{"formula": "stibnite antimony trisulfide", "sg": "Pnma, orthorhombic", "case": "point defect C_{i}", "xc": "r2SCAN+rVV10", "Bader charge of the C atom (defect charge +4) [e]": -0.58, "Bader charge of the C atom (defect charge +2) [e]": -0.49, "Bader charge of the C atom (defect charge -2) [e]": -1.13}
{"formula": "C substituting for N in a stack of amorphous HfO2 sandwiched between TiN(001) electrodes, with 5.2 nm⁻² of excess O", "case": "site in the electrode's interface layer (interface 1), CN(Hf) = 1, CN(Ti) = 5, 8.6×10¹³ cm⁻²", "xc": "LAK", "remark": "one site in one model", "Bader charge of the C atom [e]": -1.93}